Computed values

## ordered Si₀.₅Ge₀.₅ in #25
GFN1-xTB (tight binding) results
bulk modulus: 78 GPa

## Cd₆S₂Se₃Te in #157, -1.2% [0001] uniaxial strain
MACE-MPA-0 (machine-learned potential) results
energy relative to the unstrained cell: 0.750 meV/atom
uniaxial stress, positive in tension: -0.667 GPa